DFT results

A Zn atom (bonded to 4 O; 3.11 Å from the defect) at an O vacancy holding one H (charge -1; as H on metal; the missing O was bonded to 1 In and 2 Ga; nearest metals Ga at 1.9 Å, In at 2.0 Å, Ga at 2.7 Å, Zn at 3.1 Å and Zn at 3.3 Å) in amorphous In-Ga-Zn oxide (In:Ga:Zn = 2:1:1) was studied in DFT-r2SCAN (remark: not checked against measurements; a learned potential made the glass; it may ionize in a larger cell; metals trap two of the electrons, and in HSE06 such forms are almost never as stable as charge +1; without the cell's charged background, about 0.2 eV higher per unit of positive charge; with the core hole its sign may differ), where its initial-state zinc 1s core-electron binding energy minus its mean value in the film without defects equals -0.10 eV and its initial-state chemical shift of the Zn 1s XPS binding energy from the same atom's defect-free value equals 0.13 eV.
Within DFT-r2SCAN, a Zn atom (neighbours O at 1.91, 1.94 and 1.95 Å; nearest metal Ga at 3.02 Å; 3.47 Å from the defect) at interstitial H (charge +1; as a hydroxyl; nearest metals Zn at 2.6 Å, Zn at 2.6 Å, In at 2.8 Å, In at 2.9 Å and Ga at 3.2 Å) in a-InGaZnO4 at a low density of 5.24 g/cm³ (remark: not checked against measurements; a learned potential made the glass; without the cell's charged background, about 0.2 eV higher per unit of positive charge; with the core hole its sign may differ) is found to have an initial-state zinc 1s core-electron binding energy minus its mean value in the film without defects of 0.77 eV and an initial-state chemical shift of the Zn 1s XPS binding energy from the same atom's defect-free value of 0.42 eV.
A Zn atom (bonded to 4 O; 3.68 Å from the defect) at an O vacancy holding one H (charge +1; as H on metal; the missing O was bonded to 1 In and 3 Zn; nearest metals Zn at 1.7 Å, In at 2.1 Å, Zn at 2.2 Å, Zn at 2.5 Å and Zn at 3.1 Å) in non-crystalline In-Zn oxide of metal composition In:Zn = 1:3 was studied in DFT-r2SCAN (remark: not checked against measurements; a learned potential made the glass; without the cell's charged background, about 0.2 eV higher per unit of positive charge; with the core hole its sign may differ), where its initial-state zinc 1s core-electron binding energy minus its mean value in the film without defects equals 0.21 eV and its initial-state chemical shift of the Zn 1s XPS binding energy from the same atom's defect-free value equals -0.09 eV.
A Zn atom (bonded to 4 O; 2.95 Å from the defect) at an O vacancy holding two H (charge +2; as one H on metal and a hydroxyl; the missing O was bonded to 3 In; nearest metals In at 2.1 Å, In at 2.2 Å, In at 2.9 Å, Zn at 3.5 Å and In at 3.6 Å) in amorphous In-Zn oxide (In:Zn = 1:5) was studied in DFT-r2SCAN (remark: not checked against measurements; a learned potential made the glass; without the cell's charged background, about 0.2 eV higher per unit of positive charge; with the core hole its sign may differ), where its initial-state zinc 1s core-electron binding energy minus its mean value in the film without defects equals 0.25 eV and its initial-state chemical shift of the Zn 1s XPS binding energy from the same atom's defect-free value equals 0.11 eV.